{"compound": "tetragonal Pt5Au3", "space_group": "I4/mmm", "method": "AM05", "remark": "doubtful: it includes the strain energy of another functional's geometry", "formation enthalpy [eV per atom]": 0.09}
{"compound": "ilmenite-type zinc metagermanate", "space_group": "R-3", "method": "SevenNet-0 (machine-learned potential)", "formation enthalpy [eV per atom]": -1.59}